First-principles data

[MACE-MPA-0 (machine-learned potential)] BaLu2S4 in Fd-3m: E_form = -2.0 eV/atom
[PET-OMat-S (machine-learned potential)] SrInSn in P6_3mc, No. 186, lattice fixed to that of SrHgSn (remark: without LO-TO splitting): ω_max(Γ) = 147 cm-1
[DFT (PBEsol)] ordered Nb0.2Ta0.8 in I4/mmm, No. 139: basal-plane ρλ = 4.239 10⁻¹⁶ Ω m², ρ0λ along c = 4.999 10⁻¹⁶ Ω m², Voigt-Reuss-Hill Poisson ratio ν_VRH = 0.364, longitudinal wave velocity of the polycrystalline aggregate = 4.294 km s⁻¹, transverse elastic wave velocity in the polycrystal = 1.983 km s⁻¹, ΘD (elastic) = 255.6 K
[r2SCAN+rVV10] Sr2K2NiO2S2 in I4/mmm, No. 139: E_form = -1.7 eV/atom
[r2SCAN meta-GGA] Al2CTe in P-4m2, No. 115: a = 3.643 Å, cell length c = 5.664 Å, crystallographic density Dx = 4.276 g cm⁻³, average distance from each atom to its closest neighbor = 2.188 Å, average distance from Te to its 4 nearest neighbors = 2.652 Å
[optB88-vdW] NbRu5 in P-62m, No. 189: mean atomic volume = 15 A^3/atom
[r2SCAN meta-GGA] BaSrZr2O6 in P-6m2: hole conductivity effective mass (directional harmonic mean) = 1.921 m₀, ω_max(Γ) of the simulation cell = 852.6 cm-1
[HSE06 hybrid DFT] Ba2SrCl6 in P-62m, No. 189, shear strain of +3% between the [1-100] and [0001] directions: calculated smallest direct gap = 5.588 eV
[DFT (PBEsol)] Y2InS in R-3m, No. 166: lowest q = 0 optical phonon frequency ν_opt (minus sign if imaginary) = 95.10 cm-1
[HISS] PbBrI in R-3m, No. 166, under 3 GPa: calculated smallest direct gap = 2.765 eV
[DFT (PBEsol)] TaPt2 in Immm, No. 71, shear strain of +1.2% between the [100] and [010] directions: calculated bandgap = 0.0 eV
[PET-OMat-S (machine-learned potential)] MgAu5Al in P4/mmm, No. 123: mean atomic volume = 18 A^3/atom